{"formula": "beta-glycine (C2H5O2N)", "sg": "P21", "xc": "r²SCAN+rVV10", "mean Bader basin volume V_Bader of C [Å3]": 6.1, "mean Bader basin volume V_Bader of H [Å3]": 3.6, "mean Bader basin volume V_Bader of O [Å3]": 15.8, "mean Bader basin volume V_Bader of N [Å3]": 12.6}
{"formula": "BiF₅Rb₂", "sg": "Pnma", "xc": "r2SCAN meta-GGA", "mean Bader basin volume V_Bader of Rb [Å3]": 24.7, "mean Bader basin volume V_Bader of Bi [Å3]": 17.1, "mean Bader basin volume V_Bader of F [Å3]": 16.4}
{"formula": "Ba₂GaN", "sg": "Pnma", "xc": "r²SCAN+rVV10", "mean Bader basin volume V_Bader of Ba [Å3]": 29.6, "mean Bader basin volume V_Bader of Ga [Å3]": 36.7, "mean Bader basin volume V_Bader of N [Å3]": 17.5}
{"formula": "Ge₃InNi₄Y₂", "sg": "P4̄m2", "xc": "r2SCAN meta-GGA", "mean Bader basin volume V_Bader of Y [Å3]": 15.3, "mean Bader basin volume V_Bader of Ni [Å3]": 15.2, "mean Bader basin volume V_Bader of In [Å3]": 18.5, "mean Bader basin volume V_Bader of Ge [Å3]": 18.5}
{"formula": "PRh₆Sc₂", "sg": "Fm3̄m", "xc": "r2SCAN meta-GGA", "mean Bader basin volume V_Bader of Sc [Å3]": 10.3, "mean Bader basin volume V_Bader of Rh [Å3]": 17.7, "mean Bader basin volume V_Bader of P [Å3]": 10.2}
{"formula": "CrMn₂O₂₄P₆V₃", "sg": "P1", "xc": "r²SCAN+U", "mean Bader basin volume V_Bader of Mn [Å3]": 11.5, "mean Bader basin volume V_Bader of Cr [Å3]": 7.6, "mean Bader basin volume V_Bader of V [Å3]": 7.1, "mean Bader basin volume V_Bader of P [Å3]": 2.8, "mean Bader basin volume V_Bader of O [Å3]": 15.1}
{"formula": "NaV6O11", "sg": "Cmc21", "xc": "r²SCAN+U", "mean Bader basin volume V_Bader of Na [Å3]": 9.2, "mean Bader basin volume V_Bader of V [Å3]": 7.5, "mean Bader basin volume V_Bader of O [Å3]": 12.2}
{"formula": "TeY", "sg": "P6̄m2", "xc": "r²SCAN+rVV10", "mean Bader basin volume V_Bader of Y [Å3]": 19.4, "mean Bader basin volume V_Bader of Te [Å3]": 39.1}